Calculated properties

Formula & Space group & System & Functional & Result \\
\hline
monoclinic Cl4La4S3Se & Pm & - & HISS+SOC & volume 24.1 Å³ per atom \\
tetragonal intermetallic Pd2AuZn3 & P4/mmm & (001) in-plane biaxial strain of +1.5% & r²SCAN & min. optical phonon freq. at Γ (imag. as negative) 60.82 1/cm \\